Q: What does r2SCAN+rVV10 with HSE06 band edges give for Ca(110) (Fm-3m) on a ZnO(11-20) (P63mc) substrate (remark: this method failed a lab check: a barrier's change between two metals on one substrate)?
A: The electron barrier is -0.221 eV and the hole barrier is 2.74 eV.

Q: What does r2SCAN+rVV10 with HSE06 band edges give for Ag(111) on Mg2SiO4(100) (olivine structure)?
A: The electron barrier is 3.69 eV.

Q: What does r2SCAN+rVV10 with HSE06 band edges give for Cu(110) (Fm-3m) on a PtO2(010) (Pnnm) substrate (remark: this method failed a lab check: a barrier's change between two metals on one substrate)?
A: The electron barrier is 1.08 eV and the hole barrier is 1.03 eV.

Q: What does r2SCAN+rVV10 with HSE06 band edges give for HfSi2(021) (Cmcm) on a BaMgF4(010) (Cmc21) substrate (remark: this method failed a lab check: a barrier's change between two metals on one substrate)?
A: The electron barrier is 3.57 eV and the hole barrier is 5.89 eV.

Task: estimate the r2SCAN+rVV10 with HSE06 band edges result for Pm-3m LaSn3(100) on P42/mnm SnO2(100) (remark: this method failed a lab check: a barrier's change between two metals on one substrate).
Answer: electron barrier -0.669 eV and hole barrier 3.52 eV

Q: What does r2SCAN+rVV10 with HSE06 band edges give for the Pt(111)/MgTiO3(0001) interface?
A: The electron barrier is 3.20 eV.

Task: estimate the r2SCAN+rVV10 with HSE06 band edges result for CuZn(110) on TiO2(001) (anatase structure).
Answer: electron barrier 0.136 eV

Task: estimate the r2SCAN+rVV10 with HSE06 band edges result for NbN(100) (Fm-3m) on a BPO4(100) (I-4) substrate (remark: this method failed a lab check: a barrier's change between two metals on one substrate).
Answer: electron barrier 3.15 eV and hole barrier 6.49 eV

Task: estimate the r2SCAN+rVV10 with HSE06 band edges result for Pm-3m PrHg(110) on P-43m Cu3NbSe4(110) (remark: this method failed a lab check: a barrier's change between two metals on one substrate; 4f levels left out).
Answer: electron barrier 0.536 eV and hole barrier 1.61 eV

Task: estimate the r2SCAN+rVV10 with HSE06 band edges result for Cu(100) (Fm-3m) on a Ca2Sn(001) (Pnma) substrate (remark: this method failed a lab check: a barrier's change between two metals on one substrate).
Answer: electron barrier 0.459 eV and hole barrier -0.0793 eV

Task: estimate the r2SCAN+rVV10 with HSE06 band edges result for Fm-3m Ni(100) on P4/nmm SrTiN2(001) (remark: this method failed a lab check: a barrier's change between two metals on one substrate).
Answer: electron barrier 0.895 eV and hole barrier 1.02 eV

Q: What does r2SCAN+rVV10 with HSE06 band edges give for Fm-3m Rh(100) on Fd-3m C(100), fit 2 (remark: this method failed a lab check: a barrier's change between two metals on one substrate)?
A: The electron barrier is 4.33 eV and the hole barrier is 0.971 eV.

Q: What does r2SCAN+rVV10 with HSE06 band edges give for Ru(10-11) (P63/mmc) on a Bi2Se3O10(110) (C2/c) substrate (remark: this method failed a lab check: a barrier's change between two metals on one substrate)?
A: The electron barrier is 1.71 eV and the hole barrier is 2.98 eV.

Task: estimate the r2SCAN+rVV10 with HSE06 band edges result for the Pt(111)/Sr-ended SrHfO3(101) interface.
Answer: electron barrier 3.11 eV

Q: What does r2SCAN+rVV10 with HSE06 band edges give for the Ta(110)/baddeleyite-structured HfO2(−111) interface?
A: The electron barrier is 1.75 eV.

Task: estimate the r2SCAN+rVV10 with HSE06 band edges result for the Au(111)/PbWO4(101) interface.
Answer: electron barrier 2.54 eV

Task: estimate the r2SCAN+rVV10 with HSE06 band edges result for NbSe2(0001) (P63/mmc) on a ZnV2O6(001) (C2/m) substrate, coincidence cell 3 (remark: this method failed a lab check: a barrier's change between two metals on one substrate).
Answer: electron barrier 1.86 eV and hole barrier 1.72 eV

Q: What does r2SCAN+rVV10 with HSE06 band edges give for TaB2(10-11) (P6/mmm) on a KYS2(10-14) (R-3m) substrate (remark: this method failed a lab check: a barrier's change between two metals on one substrate)?
A: The electron barrier is 0.974 eV and the hole barrier is 2.28 eV.

Q: What does r2SCAN+rVV10 with HSE06 band edges give for TiN(100) (Fm-3m) on a Ba2ZrS4(001) (I4/mmm) substrate (remark: this method failed a lab check: a barrier's change between two metals on one substrate)?
A: The electron barrier is -0.224 eV and the hole barrier is 1.59 eV.

Q: What does r2SCAN+rVV10 with HSE06 band edges give for Hf3AlN(001) (Cmcm) on a ThO2(111) (Fm-3m) substrate (remark: this method failed a lab check: a barrier's change between two metals on one substrate)?
A: The electron barrier is 1.46 eV and the hole barrier is 4.57 eV.

Task: estimate the r2SCAN+rVV10 with HSE06 band edges result for NbSe2(0001) (P63/mmc) on a MoS2(0001) (R3m) substrate (remark: this method failed a lab check: a barrier's change between two metals on one substrate).
Answer: electron barrier 1.15 eV and hole barrier 0.263 eV

Task: estimate the r2SCAN+rVV10 with HSE06 band edges result for Fm-3m Cu(111) on P-3m1 CaCd2P2(0001) (remark: this method failed a lab check: a barrier's change between two metals on one substrate).
Answer: electron barrier 0.874 eV and hole barrier 0.745 eV

Task: estimate the r2SCAN with HSE06 band edges result for Ti2AlC on InP(001) (remark: this method failed a lab check: a barrier's change between two contacts on one III–V crystal; this method failed a lab check: a barrier's change between two nitrides or other such compounds on Si or Ge).
Answer: electron barrier 0.189 eV and hole barrier 1.15 eV

Q: What does r2SCAN+rVV10 with HSE06 band edges give for the Pt(111)/YF3(010) interface?
A: The electron barrier is 4.64 eV.